First-principles data

When an O atom (bonded to 1 In, 1 Ga and 1 Zn; 2.58 Å from the defect) at interstitial H (charge -1; as H on metal; nearest metals Zn at 1.6 Å, Ga at 1.8 Å, Ga at 2.7 Å, In at 3.1 Å and Ga at 3.3 Å) in non-crystalline InGaZnO4 is calculated with HSE06 on r2SCAN geometries (remark: such values missed their lab check; a learned potential made the glass; usually not the lowest form at this charge), the quadrupole coupling C_Q of ¹⁷O is 4.89 MHz.